Simulation summary

crystal & space group & functional & remark & magnetic moment [Bohr magnetons per atom] \\
\hline
Heusler-type Mn₃Si & - & rVV10 & in its own antiferromagnetic order & 0.00 \\
bcc Cs & - & r2SCAN+D3 & - & 0.00 \\
CuSiO₃·H₂O & R-3, rhombohedral & BLYP & in its own antiferromagnetic order & 0.00 \\
NdFeO3 & Pnma & LDA & 4f moments left out & 0.52 \\